Simulation summary

2H-aluminum nitride, Nᵢ–Si_Al, q = 0, point group Cs
functional: PBEsol at r2SCAN's lattice
d(N–N) at the defect: 1.468 angstrom
shortest Si–N bond length at the defect: 1.661 angstrom